With RPBE on rescaled r2SCAN geometries, we obtain for interstitial Cl in Mo (Im-3m) (most stable site, Cl taken from Cl2 gas) (remark: not checked against measurements) a dissolution energy neglecting zero-point vibrations of 6.27 eV and a solution energy including r2SCAN zero-point energy of 6.34 eV.

With PBEsol on r2SCAN geometries, we obtain for Au on Ti's site in TiN (Fm-3m) (remark: not checked against measurements) a defect formation energy of dissolved Au, chemical potentials fixed by bulk Au and bulk Ti of 8.51 eV.

With r2SCAN+rVV10 on r2SCAN geometries, we obtain for an extra Ga atom in amorphous Si3N4 (charge 0, mean over cells' lowest sites) (remark: not checked against measurements; a learned potential made the glass; the guest binds to a flaw of the glass in some cells; charge or spin leaves the guest in some cells) a formation energy with μ_Ga = E(bulk Ga) of 1.41 eV and a solution energy (atomic Ga reference) of -1.62 eV.

Calculations on an excess Tl atom in non-crystalline Si3N4 (charge state +1, E_F at midgap, averaged over the lowest-energy site of each cell) with r2SCAN (remark: not checked against measurements; a learned potential made the glass; the guest binds to a flaw of the glass in some cells; the glass settled further in some cells) yield a formation energy with μ_Tl = E(bulk Tl) of 1.56 eV and a solution energy (atomic Tl reference) of -0.53 eV.

Calculations on the bound H–vacancy pair, with the vacancy on the Ti site, in AlN2Ti (I41/amd, No. 141) (H neighboring 1 N, after a single Al hop from its own site to one normally held by Ti, counting the energy to form the vacancy, H2 gas as H source, removed Ti sent to its elemental reservoir) with RPBE on rescaled r2SCAN geometries (remark: not checked against measurements) yield a dissolution energy neglecting zero-point vibrations of 2.57 eV and a solution energy including r2SCAN zero-point energy of 2.74 eV.

With r2SCAN+rVV10 on r2SCAN geometries, we obtain for an excess Mg atom in non-crystalline LaAlO3 (charge state +2, E_F at midgap, averaged over the lowest-energy site of each cell) (remark: not checked against measurements; a learned potential made the glass) a formation energy with μ_Mg = E(bulk Mg) of -2.91 eV and a solution energy (atomic Mg reference) of -4.73 eV.

Calculations on one H2 molecule in BPSG with an atomic ratio B:P:Si = 3:2:14 (modeled as Si28B6P4O75) (lowest-energy site in one cell, centered 2.86 Å from the nearest atom of the pristine glass, shortest contact H–B 2.84 Å) with rev-vdW-DF2 on r2SCAN+rVV10 geometries (remark: not checked against measurements; the glass is a bond-switching model) yield a dissolution energy (referenced to the free gas, negative if favorable) of -0.14 eV.

Calculations on the bound N–vacancy pair, with the vacancy on the Ti site, in titanium trialuminide (TiAl3) (I4/mmm, No. 139) (4 Al and 1 Ti around the N atom, energy to form the vacancy counted, N2 gas as the N source, removed Ti placed in a pure Ti reservoir) with r2SCAN (remark: not checked against measurements) yield a dissolution energy neglecting zero-point vibrations of 1.67 eV and a solution energy E_sol including zero-point energy of 1.68 eV.